First-principles data

Within DFT-PBEsol, a neutral vacancy on the Al sublattice (V$_{Al}$) in tetragonal ordered In$_{0.75}$Al$_{0.25}$P [I$\bar{4}$2m] (32-atom supercell) is found to have an average outward breathing displacement of the defect's nearest neighbours of -0.238 Å and a maximum host-atom displacement of 0.244 Å.
Within DFT-r2SCAN, a neutral vacancy on the Ni sublattice (V$_{Ni}$) (9-fold site) in hexagonal Sc$_3$Ni$_2$In$_4$ [P$\bar{6}$] (27-atom supercell) is found to have an average outward breathing displacement of the defect's nearest neighbours of -0.003 Å and a maximum host-atom displacement of 0.063 Å.
Within r2SCAN+rVV10, a neutral S vacancy (site 5 of 5) in Pt4S5Te3 [Pm] (24-atom cell) is found to have an average outward breathing displacement of the defect's nearest neighbours of 0.047 Å and a maximum host-atom displacement of 0.131 Å.
Within r2SCAN+D3(BJ), a neutral Se-on-S antisite in Hf3TaS2Se6 [P2/m] (36-atom cell) is found to have an average outward breathing displacement of the defect's nearest neighbours of 0.026 Å and a maximum host-atom displacement of 0.028 Å.
Within DFT-r2SCAN, a neutral vacancy on the Cd sublattice (V$_{Cd}$) in tetragonal BeCdSe$_2$ [P$\bar{4}$m2] (32-atom supercell) is found to have an average outward breathing displacement of the defect's nearest neighbours of -0.163 Å and a maximum host-atom displacement of 0.312 Å.
A neutral Sr vacancy in Sr2RuAlO6 [Fm-3m] (40-atom cell) was studied in DFT-r2SCAN (remark: not the ground state), where its average outward breathing displacement of the defect's nearest neighbours equals 0.055 Å and its maximum host-atom displacement equals 0.057 Å.
A neutral Ga-on-Sb antisite (site 1 of 3) in Ga3Al3As2Sb4 [Pmm2] (24-atom cell) was studied in DFT-r2SCAN, where its average outward breathing displacement of the defect's nearest neighbours equals -0.121 Å and its maximum host-atom displacement equals 0.160 Å.
A neutral vacancy on the Mn sublattice (V$_{Mn}$) (next to 2 Co, 9 Ni and 1 Pt) in monoclinic Mn$_3$Co$_2$Pt$_2$Ni$_5$ [Pm] (24-atom supercell) was studied in DFT-r2SCAN, where its average outward breathing displacement of the defect's nearest neighbours equals -0.045 Å and its maximum host-atom displacement equals 0.097 Å.
Within DFT-r2SCAN, a neutral vacancy on the Fe sublattice (V$_{Fe}$) in cubic NbFe$_4$Pd [F$\bar{4}$3m] (24-atom supercell) is found to have an average outward breathing displacement of the defect's nearest neighbours of -0.127 Å and a maximum host-atom displacement of 0.157 Å.
A neutral Pb-on-Te antisite defect (Pb$_{Te}$) in cubic PbTe$_2$ [Pa$\bar{3}$] (24-atom supercell) was studied in DFT-r2SCAN, where its average outward breathing displacement of the defect's nearest neighbours equals -0.027 Å and its maximum host-atom displacement equals 0.078 Å.
A neutral vacancy on the As sublattice (V$_{As}$) (next to 2 Ga and 2 In) in monoclinic In$_2$Ga$_3$PAs$_4$ [Cm] (30-atom supercell) was studied in DFT-r2SCAN, where its average outward breathing displacement of the defect's nearest neighbours equals -0.177 Å and its maximum host-atom displacement equals 0.597 Å.
A neutral vacancy on the Cu sublattice (V$_{Cu}$) in monoclinic Au$_6$Cu$_2$Ga [C2/m] (36-atom supercell) was studied in DFT-r2SCAN, where its average outward breathing displacement of the defect's nearest neighbours equals -0.026 Å and its maximum host-atom displacement equals 0.118 Å.
A neutral vacancy on the Sc sublattice (V$_{Sc}$) in tetragonal YSc$_2$In$_3$N$_6$ [P4/mmm] (48-atom supercell) was studied in DFT-r2SCAN, where its average outward breathing displacement of the defect's nearest neighbours equals 0.192 Å and its maximum host-atom displacement equals 0.308 Å.
Within DFT-r2SCAN, Se(S) (q = 0) in ordered PbS0.25Se0.25Te0.5 [P2/m, #10] (32-atom supercell) is found to have an average outward breathing displacement of the defect's nearest neighbours of 0.053 Å and a maximum host-atom displacement of 0.057 Å.
A neutral Si-on-Ru antisite defect (Si$_{Ru}$) in tetragonal CaRuIrSi$_2$ [I$\bar{4}$m2] (25-atom supercell) was studied in DFT-r2SCAN, where its average outward breathing displacement of the defect's nearest neighbours equals 0.096 Å and its maximum host-atom displacement equals 0.097 Å.
A neutral vacancy on the vanadium sublattice (v$_{V}$) (site 2 of 3) in monoclinic Ti$_5$V$_3$C$_4$ [Cm] (36-atom supercell) was studied in DFT-r2SCAN, where its average outward breathing displacement of the defect's nearest neighbours equals 0.093 Å and its maximum host-atom displacement equals 0.112 Å.
Within DFT-r2SCAN, a neutral Ru-on-Co antisite defect (Ru$_{Co}$) (next to 9 Co and 3 Ru) in trigonal RuCo$_2$Ni [P3m1] (36-atom supercell) is found to have an average outward breathing displacement of the defect's nearest neighbours of 0.029 Å and a maximum host-atom displacement of 0.038 Å.
Within DFT-r2SCAN, a neutral vacancy on the Pd sublattice (V$_{Pd}$) (next to 4 Mg, 6 Pd and 4 Sc) in tetragonal MgSc$_2$Pd$_3$ [P4/mmm] (24-atom supercell) is found to have an average outward breathing displacement of the defect's nearest neighbours of -0.005 Å and a maximum host-atom displacement of 0.099 Å.
Within DFT-r2SCAN, a neutral Ag-on-Au antisite defect (Ag$_{Au}$) (site 1 of 4) in triclinic Au$_7$Ag$_3$ [P$\bar{1}$] (30-atom supercell) is found to have an average outward breathing displacement of the defect's nearest neighbours of -0.003 Å and a maximum host-atom displacement of 0.026 Å.
Within DFT-r2SCAN, a neutral Ga vacancy (site 2 of 2) in Ga3Al4N7 [C2/m] (42-atom cell) is found to have an average outward breathing displacement of the defect's nearest neighbours of 0.096 Å and a maximum host-atom displacement of 0.110 Å.
A neutral Al vacancy in In2GaAlN4 [Amm2] (32-atom cell) was studied in DFT-r2SCAN (remark: doubtful: the cell, or its vacuum, may be too small for this result), where its average outward breathing displacement of the defect's nearest neighbours equals 0.664 Å and its maximum host-atom displacement equals 0.993 Å.
A neutral vanadium-on-Ta antisite defect in tetragonal TaVRh$_6$ [P4/mmm] (32-atom supercell) was studied in DFT-r2SCAN, where its average outward breathing displacement of the defect's nearest neighbours equals -0.032 Å and its maximum host-atom displacement equals 0.035 Å.
Within DFT-r2SCAN, a neutral vacancy on the Y sublattice (V$_{Y}$) (site 2 of 2) in hexagonal Y$_4$SnC$_2$Bi [P$\bar{6}$m2] (32-atom supercell) is found to have an average outward breathing displacement of the defect's nearest neighbours of 0.174 Å and a maximum host-atom displacement of 0.272 Å.
A neutral vacancy on the Te sublattice (V$_{Te}$) (site 2 of 4) in monoclinic ZnIn$_5$Te$_8$ [C2] (28-atom supercell) was studied in DFT-r2SCAN, where its average outward breathing displacement of the defect's nearest neighbours equals -0.602 Å and its maximum host-atom displacement equals 1.160 Å.